First-principles data

formula, symmetry, theory, lattice parameter a [Å], b lattice parameter [Å], lattice parameter c [Å]
YScNb₂O₈, C2, r2SCAN, 6.947, 10.77, 5.026